First-principles data

Task: estimate the r2SCAN result for orthorhombic Ni2SnBi (space group Pmmn).
Answer: imaginary part of the interband dielectric function at 3 eV 18 and imaginary part of the interband dielectric function at 5 eV 6.6

Task: estimate the r2SCAN result for tetragonal RbAlSi (space group P4/nmm).
Answer: imaginary part of the interband dielectric function at 3 eV 18 and imaginary part of the interband dielectric function at 5 eV 7.8